{"compound": "Ta2CSeTe", "space_group": "P3m1", "method": "MS-B86bl", "remark": "doubtful: it includes the strain energy of another functional's geometry", "formation energy [eV/atom]": -0.63}
{"compound": "LiMn3S4F2", "space_group": "P-3m1, trigonal", "system": "Ge-on-Mn substitution (Ge_Mn) (next to 3 F and 3 S), 1 of 9 replaced", "method": "r2SCAN+rVV10", "density of states within about 0.4 eV of the Fermi level [states/eV per atom]": 0.225, "spin polarisation near the Fermi level [%]": 97.29, "net spin moment of the cell [μB]": 31, "largest spin moment on one atom [μB]": 4.175}
{"compound": "Na2ZrSe3(010)", "space_group": "C2/m, monoclinic", "system": "17.9 Å thick film", "method": "vdW-DF-cx", "electron affinity [eV]": 4.46}
{"compound": "CaP2O4H4", "space_group": "C2/c", "system": "neutral O vacancy (2-fold site), 44-atom cell, from the pure elements", "method": "rVV10", "formation energy [eV]": 4.09}